{"compound": "Ba2BiAlS5 (011)", "space_group": "Pnma, No. 62", "system": "BaS termination above BiS2, from the bulk band edges", "method": "r2SCAN+rVV10", "ionization potential [eV]": 5.11}
{"compound": "beta-lanthanum scandium borate (01-12)", "space_group": "R32, No. 155", "system": "half a layer of O termination above ScB, half a layer of O and O, from the bulk band edges", "method": "HSE06", "ionization potential [eV]": 7.20}